formula; case; theory; remark; E_seg at the most stable site vs. the same site type in bulk NiAl (negative if bound) [eV]
Σ7 (321) symmetric tilt boundary about [-111] in CsCl-type NiAl with silicon in place of aluminum; 1.09 at/nm² of solute; RPBE; not checked against measurements; -0.48